cubic NiZrF6 (#225), (001) plane strained biaxially by -1.5% / PBEsol / net spin moment 0.25 μ_B/atom
rhombohedral In3Se (#166) / PBEsol / V/N 25.9 Å^3/atom
rhombohedral BaLaNO (#160), (10-10) plane strained biaxially by +0.5% / r2SCAN / frequency of the lowest Γ-point optical mode (negative values denote imaginary frequencies) 55.37 cm-1
cubic Sc2AlIn (#225) / PBEsol / bulk modulus 78 GPa